La-doped m-Hf0.5Zr0.5O2 (P21/c), 6.25 cat% La, with 1.56% compensating O vacancies, polar-phase (111) in-plane lattice, ε_∥ = 0%, this phase in its lowest-energy epitaxial orientation, single quasirandom Hf15Zr15La2O63 supercell / GGA-PBEsol (remark: not checked against measurements) / direction-averaged clamped-strain static permittivity 21.5 / static relative permittivity perpendicular to the film plane, strain held fixed, long axis inclined about 55° and twofold axis about 55° to the normal, the normal within the obtuse monoclinic angle 23.1 / orientationally averaged ε_∞ 5.33 / lowest principal clamped static permittivity ε^S 19.3 / middle principal static relative permittivity at fixed strain 21.4 / largest principal static relative permittivity ε^S 23.7
HfO2 in space group Pca2₁ (No. 29), (101) film, equibiaxial strain +1% (tensile positive) / GGA-PBEsol (remark: not checked against measurements) / direction-averaged clamped-strain static permittivity 23.2 / static dielectric constant perpendicular to the film plane at constant strain 21.1 / orientationally averaged ε_∞ 5.13 / ε_a at fixed strain (static, long axis) 20.4 / strain-clamped static dielectric constant ε_bb 26.4 / static dielectric constant along the polar c axis at fixed strain 22.9
Ce-doped polar orthorhombic ZrO2 (Pca2₁) with Ce on 12.5% of cation sites, no applied stress, one SQS realization with cell contents Zr28Ce4O64 / r2SCAN+rVV10 / direction-averaged clamped-strain static permittivity 27.9 / ε_a at fixed strain (static, long axis) 23.3 / strain-clamped static dielectric constant ε_bb 28.9 / static dielectric constant along the polar c axis at fixed strain 31.6
perovskite-phase CaTiO3 with 1 scandium and 1 tantalum co-substituted for titanium in every 8 formula units, lowest-energy configuration found, zero stress, space group P1, pseudocubic axes a ≤ b ≤ c, single-domain response at 0 K and constant strain / GGA-PBEsol (remark: the same calculation in r2SCAN+rVV10 missed its lab check; the cell is polar, so this may be a frozen ferroelectric's response; r2SCAN+rVV10 overestimates undoped CaTiO3's permittivity) / avg. static dielectric constant κ 192 / a-axis static dielectric constant 191 / total (electronic + ionic) dielectric constant along b 262 / total (ionic + electronic) dielectric constant in the c direction 122
polar Pca2₁ Hf0.5Zr0.5O2 with cation-site fractions of 12.5% Y and 12.5% Ta, no applied stress, one SQS realization with cell contents Hf12Zr12Y4Ta4O64 / r²SCAN / direction-averaged clamped-strain static permittivity 25.2 / ε_a at fixed strain (static, long axis) 21.5 / strain-clamped static dielectric constant ε_bb 27.6 / static dielectric constant along the polar c axis at fixed strain 26.5
tetragonal (P42/nmc) HfO2 with N on 9.38% of the anion sites and compensating vacancies on 4.69% of the O sites, stress-free, Hf32O55N6 cell / LDA (remark: the same calculation in r2SCAN+rVV10 missed its lab check; the cell is held, and may deform if free; functionals disagree widely) / direction-averaged clamped-strain static permittivity 42.3 / lowest principal clamped static permittivity ε^S 26.6 / middle principal static relative permittivity at fixed strain 41.0 / largest principal static relative permittivity ε^S 59.5
Gd,Ti-codoped polar orthorhombic (Pca2_1) HfO2 with Gd on 6.25% and Ti on 3.12% of the cation sites and compensating vacancies on 1.56% of the O sites, no applied stress, one SQS realization with cell contents Hf29Gd2TiO63 / r2SCAN+rVV10 / direction-averaged clamped-strain static permittivity 22.5 / ε_a at fixed strain (static, long axis) 19.3 / strain-clamped static dielectric constant ε_bb 23.5 / static dielectric constant along the polar c axis at fixed strain 24.6
tetragonal P42/nmc ZrO2 with Te substituting 12.5% of the cations, no applied stress, one SQS realization with cell contents Zr28Te4O64 / GGA-PBEsol (remark: the same calculation in r2SCAN+rVV10 missed its lab check; the cell is held, and may deform if free) / direction-averaged clamped-strain static permittivity 56.1 / lowest principal clamped static permittivity ε^S 24.0 / middle principal static relative permittivity at fixed strain 62.5 / largest principal static relative permittivity ε^S 81.8
scandium and tantalum co-doped ZrO2, monoclinic P21/c polymorph, 6.25% and 6.25% of cation sites respectively, no applied stress, one SQS realization with cell contents Zr28Sc2Ta2O64 / r²SCAN / direction-averaged clamped-strain static permittivity 20.4 / lowest principal clamped static permittivity ε^S 16.7 / middle principal static relative permittivity at fixed strain 21.4 / largest principal static relative permittivity ε^S 23.1
tetragonal Hf0.5Zr0.5O2:Ga,Nb (P42/nmc, 12.5% Ga and 12.5% Nb relative to all cations), no applied stress, one SQS realization with cell contents Hf12Zr12Ga4Nb4O64 / GGA-PBEsol (remark: the same calculation in r2SCAN+rVV10 missed its lab check; the tetragonal cell is distorted, and is tetragonal only on average) / direction-averaged clamped-strain static permittivity 44.4 / lowest principal clamped static permittivity ε^S 20.3 / middle principal static relative permittivity at fixed strain 54.8 / largest principal static relative permittivity ε^S 58.1
perovskite SrTiO3 with 7 Sr replaced by Ba in a supercell of 8 formula units, single stress-free SQS, space group R3m, pseudocubic axes a ≤ b ≤ c, single-domain response at 0 K and constant strain / r2SCAN+rVV10 with PBEsol's Born charges and ε∞ (remark: this method missed its lab check; the cell is polar, so this may be a frozen ferroelectric's response; omits the quantum motion that keeps real SrTiO3 non-polar) / avg. static dielectric constant κ 57.6 / a-axis static dielectric constant 57.6 / total (electronic + ionic) dielectric constant along b 57.6 / total (ionic + electronic) dielectric constant in the c direction 57.6
t-phase ZrO2 (P42/nmc) with 12.5% La (cation-site basis) and 3.12% compensating O vacancies (O-site basis), no applied stress, one SQS realization with cell contents Zr28La4O62 / LDA (remark: the same calculation in r2SCAN+rVV10 missed its lab check) / direction-averaged clamped-strain static permittivity 33.6 / lowest principal clamped static permittivity ε^S 26.1 / middle principal static relative permittivity at fixed strain 32.4 / largest principal static relative permittivity ε^S 42.2
t-phase Hf0.5Zr0.5O2 (P42/nmc) with 12.5% La (cation-site basis) and 3.12% compensating O vacancies (O-site basis), polar-phase (001) in-plane lattice, ε_∥ = -2%, this phase in its lowest-energy epitaxial orientation, single quasirandom Hf14Zr14La4O62 supercell / r2SCAN+rVV10 (remark: this method missed its lab check; the tetragonal cell is distorted, and is tetragonal only on average) / direction-averaged clamped-strain static permittivity 30.7 / zero-frequency relative permittivity along the film normal at constant strain, with the tetrad axis parallel to the normal 29.0 / lowest principal clamped static permittivity ε^S 27.5 / middle principal static relative permittivity at fixed strain 31.1 / largest principal static relative permittivity ε^S 33.5
La/Cl co-substituted polar orthorhombic ZrO2, La at 3.12% of the cation sublattice and Cl at 1.56% of the anion sublattice, no applied stress, one SQS realization with cell contents Zr31LaO63Cl / r²SCAN / direction-averaged clamped-strain static permittivity 26.6 / ε_a at fixed strain (static, long axis) 22.5 / strain-clamped static dielectric constant ε_bb 29.0 / static dielectric constant along the polar c axis at fixed strain 28.3
anatase-phase TiO2 with 2 Mg substituted for Ti and 2 O atoms removed in a cell of 8 formula units, lowest-energy config. found, stress = 0, SG P21, ideal anatase axes, a ≤ b, single domain, const. strain, T = 0 K / LDA (remark: the same calculation in r2SCAN+rVV10 missed its lab check; the anatase cell is probably only metastable; the anatase cell is partly reconstructed) / avg. static dielectric constant κ 18.4 / a-axis static dielectric constant 15.6 / total (electronic + ionic) dielectric constant along b 17.9 / total (ionic + electronic) dielectric constant in the c direction 21.9
polar orthorhombic (Pca21) HfO2 with Mn on 3.12% of the cation sites and compensating vacancies on 1.56% of the O sites, stress-free, one quasi-random Hf31MnO63 cell / LDA / direction-averaged clamped-strain static permittivity 21.1 / ε_a at fixed strain (static, long axis) 18.9 / strain-clamped static dielectric constant ε_bb 22.8 / static dielectric constant along the polar c axis at fixed strain 21.5